Simulation summary

Compound & Space group & System & Functional & Remark & Result \\
\hline
gaseous TaCl3(NEtMe)⁻ & - & singlet, anion of: trichloro(ethylmethylamido)tantalum & ωB97X-D3(BJ) & a ground state's spin is unsure & charge on the Ta atom from Hirshfeld population analysis (HPA) 0.23 e; Hirshfeld charge q(Cl) per atom -0.33 e; sum of Hirshfeld atomic charges over the ethylmethylamido ligand -0.24 e \\
pristine m-HfO$_2$(001) & - & ordered monolayer of the carboxylic acid C13H26O2 (R-COOH → RCOO* + H*, R = dodecyl, H* on a surface anion), 3.79 molecules per square nanometre, with 1 in the computational cell & rev-vdW-DF2 & includes a rearrangement of the surface & no. of gauche bonds in tails 0 per cell; mean number of surface anchoring bonds 3 per molecule; average distance from the adsorbate's O to the surface Hf atoms it is bonded to 2.34 angstrom \\
5-atom Ta cluster on TiN(111) terminated by a complete O layer at the positions of the next N layer & - & most favorable adsorption geometry found, cluster unreacted with the surface & r2SCAN+rVV10 & this method missed its lab check; a much lower form may have been missed; a larger cell may hold a lower, longer shape; rests on an intact structure that is metastable against reacting with the surface; an idealized termination & energy to remove one atom from the cluster as an isolated adatom 0.94 eV \\
clean (001)-oriented C54 TiSi$_2$ surface & - & surface Si atom (bonded to Si and 4 Ti, and to C of the adsorbate; level with the adsorbate-free surface's top heavy atom) beside reacted hexafluorobutadiene (split into C4F3 (on Si and Ti) and 3 × F (on Ti)), coverage = 0.64/nm2 & r2SCAN+rVV10 & the thin slab distorts; the surface is metastable, as it has a lower form; other products may be lower & internuclear distance of the silicon-silicon bond 2.58 angstrom; shortest Si–Ti bond 2.62 angstrom; maximum Si–Ti bond length 2.88 angstrom; bond length between surface Si and adsorbate C 1.90 angstrom \\
hydroxylated bixbyite In$_2$O$_3$(111) [3.4 bridging OH nm⁻², 0.6 OH nm⁻² → Cl] & - & reaction OH(surface) + HCl(g) → Cl(surface) + H2O(g), A = 1.78 nm² per surface cell & rev-vdW-DF2//r2SCAN+rVV10 & not checked against measurements & coverage-averaged reaction energy, 0 → this coverage -0.95 eV \\
wurtzite GaN & P63mc & Sn on Ga's site, charge +1, no free-carrier scattering, 1e20 defects/cm³, averaged over directions & PBEsol (partly with r2SCAN force constants) + T-matrix and Boltzmann transport & the same calculation in r2SCAN missed its lab check on dopants that give free carriers; the defect's scattering is probably a little low & κ$_L$ (300 K, boundary MFP 20 nm) 17.7 W/m-K; κ$_L$ (300 K, boundary MFP 100 nm) 43.2 W/m-K; κ$_L$ (300 K, boundary MFP 1000 nm) 89.2 W/m-K \\
wurtzite ZnO & P63mc & vacancy of Zn, charge -2 & r²SCAN & such values missed their lab check & ΔE$_B$(O 1s) relative to the perfect crystal (initial state, mean of 3 atoms 2.2 Å from the defect centre) -1.90 eV; initial-state O 1s core-level shift ΔE$_B$ with respect to the perfect crystal for the atom at 2.3 Å from the defect centre -1.84 eV \\
SiH3(NMe2) adsorbed on hydroxylated monoclinic ZrO2(-111), with 4.5 bridging OH per nm² & - & not dissociated, surface concentration 0.75E14 cm-2 & r2SCAN+rVV10 & a bond of the surface opens & shortest adsorbate–surface N–Zr distance 2.49 angstrom; shortest adsorbate–surface H–Zr distance 2.02 angstrom; shortest adsorbate–surface Si–O distance 1.79 angstrom; largest Δd(Si-H) on adsorption 0.209 angstrom; largest Δd(Si-N) on adsorption 0.152 angstrom; largest Δd(C-N) on adsorption 0.022 angstrom \\
180-degree domain wall lying in (010) in ferroelectric Pca21 Hf$_{0.5}$Zr$_{0.5}$O$_2$ & - & with the tetragonal pattern reversed and the polar layers in register, which is locally Pbca, cations ordered in planes that alternate along c, at -3% biaxial strain across the polar axis & LDA on r2SCAN+rVV10 geometries & not checked against measurements & domain wall formation energy (DWE) -85 mJ/m²; energy barrier for collective wall migration by one step (O remains in its cation tetrahedron) 376.1 mJ/m² \\
manganese atom replacing rhodium at the Σ3 [1$\bar{1}$0](112) symmetric tilt grain boundary in RhAl of CsCl type & - & A = 0.87 nm² per solute & RPBE & not checked against measurements & energy change on moving the solute from a substitutional site in bulk RhAl to the most stable segregation site 0.10 eV \\
dissociation of gaseous HfBr into Hf and Br atoms & - & - & r2SCAN-D4//ωB97X-D3(BJ) & not checked against measurements; includes a large, rough spin-orbit shift; an atom's spin-orbit lowering may be too small & bond cleavage energy at 0 K 4.42 eV \\
polar orthorhombic (Pca21) Hf0.5Zr0.5O2 with Ge on 6.25% of the cation sites & - & clamped to the polar phase's (111) plane at -1% biaxial strain, in its own lowest orientation, one quasi-random Hf15Zr15Ge2O64 cell & r²SCAN & not checked against measurements & shortest pseudocubic lattice parameter 5.006 angstrom; median of the three pseudocubic lattice parameters 5.046 angstrom; pseudocubic long-axis length 5.286 angstrom \\
the reaction O2* → 2 O* on Ir(111) precovered with 3.1 acac per nm² & - & 1.61 nm² cell, acac: acetylacetonate & harmonic transition-state theory on r2SCAN+rVV10//rev-vdW-DF2 & the same calculation in rev-vdW-DF2 missed its lab check on clean surfaces' barriers; the layer rearranges into a lower form than its reference; an adsorbed state may be short-lived; the layer has a lower arrangement that the search missed; the barrier may be far too high, as the path may not begin at the reactant's lowest pose; counts from the reactant's rearranged layer; the top may be too high, as its layer is in a higher form than the reactant's; the search may have missed a lower arrangement of the layer & log10 of the forward rate constant in s⁻¹ at 200 °C 9.5; log10 of the forward rate constant in s⁻¹ at 300 °C 10.2; log10 of the forward rate constant in s⁻¹ at 400 °C 10.6 \\
gas-phase oxidative addition Ir(MeCp) + Si2H6 → Ir(MeCp)(SiH3)2 & - & - & ωB97X-D3(BJ) & - & length of the broken Si–Si bond at the product geometry 3.10 angstrom; Si–Si Mayer bond order in the product (cleaved bond) 0.12; Ir-Si distance (shorter new bond in the product) 2.34 Å; Ir-Si Mayer bond order (shorter new bond in the product) 0.97; Ir-Si distance (longer new bond in the product) 2.35 Å; Ir-Si Mayer bond order (longer new bond in the product) 0.97 \\
conversion of adsorbed MoO$_2$Br$_2$ and adsorbed aluminum into adsorbed MoO$_2$Br and adsorbed AlBr on Mo(111) & - & - & optB88-vdW//rev-vdW-DF2 & the same calculation in rev-vdW-DF2 missed its lab check & activation energy relative to the separately adsorbed reactants 0.77 eV \\
Mg atom at the [1$\bar{1}$00]-axis symmetric tilt grain boundary on the (11$\bar{2}$1) plane of hcp Ru & - & A = 0.84 nm² per solute & RPBE & the same calculation in r2SCAN missed its lab check & segregation energy at the most stable site, relative to a substitutional site in bulk Ru (negative = favorable segregation) -0.56 eV \\
gaseous Ir(MeCp) & - & name: (methylcyclopentadienyl)iridium & ωB97M-V without VV10//ωB97X-D3(BJ) & - & μ$_{tot}$ 1.37 D \\
cubic BAs & F-43m & vacancy of B next to interstitial H, in its lowest form at each charge & HSE06 & it may have changed its form; not checked against measurements & change in defect formation energy at -2% biaxial strain in the (001) plane, most favorable orientation, charge state -2, Fermi level at the VBM -229 meV; formation enthalpy change of the defect in charge state -2 with uniaxial loading along [110] to -1% strain, preferred orientation, Fermi energy at the valence-band edge -160 meV \\
Si & P63/mmc & I1 stacking fault on (0001) & PBEsol on r2SCAN geometries & not checked against measurements & fault energy per unit area -34.9 mJ/m² \\
natively oxidized Cu (modeled by Cu$_2$O(100), 5.6 μ-OH/nm²) vs amorphous SiO$_2$ (4.1 OH/nm²) & - & initial uptake of MoCl5 after the inhibitor aniline (100 Pa; a layer with a one-molecule gap in each cell wherever it stays), precursor partial pressure 10 Pa & transition-state theory on HSE06-D3(BJ)//r2SCAN+rVV10 (no better than guessing on published processes) & r2SCAN+rVV10 missed its lab check on sticking probabilities; first steps on ideal surfaces, not a film's selectivity; one patch of a glass that a learned potential made; the slab has a lower form; this approach missed its lab check on selectivity; uptake on SiO2 may be too low; uptake on oxidised Cu is rough & log₁₀ of the uptake-rate ratio of oxidized Cu to SiO$_2$ at 250 °C 0.3; log₁₀ of the uptake-rate ratio of oxidized Cu to SiO$_2$ at 400 °C 0.9; log₁₀ of the uptake-rate ratio of oxidized Cu to SiO$_2$ at 550 °C 0.9 \\
crystalline germanium (Fd-3m) with 3.4×10²⁰ cm⁻³ of gallium impurities occupying 0.781% of the lattice sites & - & neutral dopants arranged periodically, fixed undoped r2SCAN cell, without spin-orbit interaction, E$_c$ evaluated at L & r²SCAN & the same calculation in HSE06 missed its lab check & upward shift of the absorption onset energy 0.397 eV; optical effective mass of holes m*$_{opt}$ 0.268 m₀; intraband plasma frequency 1.33 eV \\
the aqueous cleavage of the Si-H bond of SiH(SiH3)2-H (a cluster model of silicon) by water (helped by NH3) & - & 3 further explicit waters, etchant at 1 mol/L, associative path & ωB97M-V/SMD//B3LYP-D4 & this method missed its lab check; the change with temperature is unreliable & activation free energy at 80 °C (largest rise from the reactants or any earlier minimum) 104.2 kJ/mol; log10(k$_{Eyring}$/s⁻¹) per bond at 80 °C with 1 mol/L etchant -2.5 \\
hexagonal Os & P6$_3$/mmc & vacancy-trapped hydrogen, equilibrium vacancies, 1 bar H$_2$, compound formation excluded & r2SCAN+rVV10 on rescaled r2SCAN geometries & not checked against measurements & common logarithm of the equilibrium H-to-host atom ratio in solid solution at 100 °C -49.4; common logarithm of the equilibrium H-to-host atom ratio in solid solution at 400 °C -28.8; common logarithm of the equilibrium H-to-host atom ratio in solid solution at 800 °C -19.2 \\
isolated neutral Sn–Tl atom pair & - & lowest electronic state found, interaction energy divided by the bare nuclear Coulomb repulsion & scalar-relativistic r2SCAN & not checked against measurements & Coulomb screening function at an internuclear distance of 0.9 Å 0.00839; Coulomb screening function at an internuclear distance of 1 Å 0.00596; Coulomb screening function at an internuclear distance of 1.1 Å 0.00422 \\